First-principles data

CuRhZrSc (F-43m, No. 216) was studied in r2SCAN, where its plasma frequency ω_p equals 4.52 eV, its √⟨v_F²⟩ equals 4.36 ×10⁵ m/s and its product of resistivity and mean free path equals 10.9 ×10⁻¹⁶ Ω m².
Within GW (G0W0 from r²SCAN), As2Se3 (C2/m) is found to have a calculated energy gap of 1.1 eV. As measured, As2Se3 (amorphous) has an optical gap of 1.76 eV (300 K, liquid quenched).
PtIrCr2 (Pmm2, No. 25) was studied in r2SCAN, where its volume equals 14 Å^3/atom.
Within r²SCAN+rVV10, Mo3GaTe3 (P63/m, No. 176) is found to have a Ga 4s PDOS at E_F (states/eV/Ga atom) of 0.001, a Ga 4p PDOS at E_F (states/eV/Ga atom) of 0.025, a Mo 4d PDOS at E_F (states/eV/Mo atom) of 0.13, a Te 5s PDOS at E_F (states/eV/Te atom) of 0.002 and a Te 5p PDOS at E_F (states/eV/Te atom) of 0.024.
GaVTiC (P-3m1, No. 164) was studied in r2SCAN, where its R(450 nm) equals 50 %, its R(550 nm) equals 51 %, its R(633 nm) equals 52 % and its R(650 nm) equals 52 %.
Within r2SCAN, Sn3Cd3Th2 (Pmmm, No. 47) is found to have a Cd–Cd nearest-neighbor distance of 3.20 Å, a nearest-neighbour Th–Sn distance of 3.23 Å and a nearest-neighbour Cd–Sn distance of 3.25 Å.
Y2CaCSb (P4/mmm, No. 123) was studied in r2SCAN, where its interband part of Im ε(ω) at a photon energy of 3 eV equals 9.0 and its interband part of Im ε(ω) at a photon energy of 5 eV equals 7.9.
Mn7F16 (R-3, No. 148) was studied in r²SCAN+U, where its volume equals 14 Å^3/atom.
Within r²SCAN+U, Fe2P2O7 (P21/c, No. 14) is found to have a second-order elastic constant C44 of 61.4 GPa, a second-order elastic constant C55 of 64.7 GPa, a second-order elastic constant C66 of 73.0 GPa, a second-order elastic constant C15 of 8.9 GPa, a second-order elastic constant C25 of -1.5 GPa and a second-order elastic constant C35 of 32.0 GPa.
HfRu2RhB (P4/mmm) was studied in r2SCAN, where its interband part of Im ε(ω) at a photon energy of 3 eV equals 28 and its interband part of Im ε(ω) at a photon energy of 5 eV equals 12.
Within r2SCAN, La8Ge5Sb (I-4, No. 82) is found to have a volume of 30 Å^3/atom.
Within r2SCAN, Fe2NbHf (P4/mmm, No. 123) is found to have a C_abs/V of a small sphere in water (400–700 nm) of 11 μm²/μm³ and a C_abs/V of a small sphere in water (700–1350 nm) of 4.4 μm²/μm³.
UGd2Se5 (Pnma, No. 62) was studied in r2SCAN, where its E_hull equals 8 meV atom⁻¹, its atomisation energy per atom equals 5.18 eV/atom, its mass density equals 7.84 g/cm^3 and its ΔH_f (incl. SOC) equals -1.913 eV/atom.
GaPt12Pd3 (P4/mmm, No. 123) was studied in r2SCAN (remark: metallic, and in good metals electrons carry most of the heat), where its K/G equals 4.03, its v_l equals 4.19 km s⁻¹, its transverse acoustic velocity equals 1.81 km s⁻¹, its average sound velocity equals 2.04 km s⁻¹, its Debye temperature equals 246 K and its theoretical minimum κ_L equals 0.71 W/m·K.
Fr2NaAlH6 (Fm-3m) was studied in r2SCAN, where its volume equals 17 Å^3/atom.
Within r2SCAN, NiZn8 (I4/mmm) is found to have a calculated energy gap of 0.0 eV.
Within r²SCAN+rVV10, C10H11Cl4GaN2 (Cmc21) is found to have a mean Bader basin volume V_Bader of N of 14.8 Å^3, a mean Bader basin volume V_Bader of H of 5.8 Å^3, a mean Bader basin volume V_Bader of Ga of 10.7 Å^3, a mean Bader basin volume V_Bader of C of 10.7 Å^3 and a mean Bader basin volume V_Bader of Cl of 34.5 Å^3.
InAg2Mg (P4/mmm, No. 123) was studied in r2SCAN, where its E_form equals -0.1 eV/atom.
Ca5As4P4 (C2/m, No. 12) was studied in r2SCAN, where its energy offset between the first and second valence bands equals 0.24 eV.
Within r²SCAN shifted to the HSE06 gap + spin-orbit coupling, IrSe2F (P3m1, No. 156) is found to have a calculated onset energy in excess of the band gap E_g of 0.55 eV, a photon energy hν at the 10 per micron onset of direct absorption of 2.37 eV, an optical absorption coefficient for vertical transitions at a wavelength of 589 nm of 0.00 per μm and an ideal solar conversion efficiency of a 0.5 micron thick PV cell without phonon-assisted absorption of 12.6 %.
Sn3Mg4Ba2Sb (P-4m2, No. 115) was studied in r2SCAN, where its mean Bader basin volume V_Bader of Ba equals 30.2 Å^3, its mean Bader basin volume V_Bader of Mg equals 8.4 Å^3, its mean Bader basin volume V_Bader of Sn equals 52.3 Å^3 and its mean Bader basin volume V_Bader of Sb equals 43.5 Å^3.
Within r2SCAN, ZrLa2S5 (Pnma, No. 62) is found to have a shear modulus μ of 39.6 GPa, a Young's modulus of elasticity of 102 GPa, a negative ratio of transverse to axial strain of 0.29, a mass density of 4.95 g/cm^3, a bulk modulus of 75.1 GPa and a universal elastic anisotropy index of 0.60. When it is measured, the density is 5.05 g/cm³.
Within r2SCAN, the 121Sb Mössbauer spectrum of A15 Ta3Sb is found to have a Sb isomer shift relative to InSb of 3.83 mm/s and a Sb Mössbauer quadrupole coupling constant e²qQ of 0.00 mm/s.
Within r2SCAN, SnCrSeF2 (P4/mmm, No. 123) is found to have a shear modulus μ of 30.9 GPa, a Young's modulus of elasticity of 79.9 GPa, a negative ratio of transverse to axial strain of 0.30, a mass density of 5.27 g/cm^3, a bulk modulus of 55.6 GPa and a universal elastic anisotropy index of 2.9.